Computed values

amorphous In-Ga-Zn-O (In:Ga:Zn = 3:2:1), O atom (bonded to 3 In and 1 Ga at 1.89 to 2.36 Å), sample 5, generated by quenching, no defect introduced | DFT (r2SCAN) (remark: such values missed their lab check; a learned potential made the glass) | C_Q(¹⁷O) 3.12 MHz | quadrupolar asymmetry parameter ηQ 0.44